According to GGA-PBEsol, NaAg2BiBr3Cl3 (space group P1) has a total (electronic + ionic) dielectric constant of 12.7.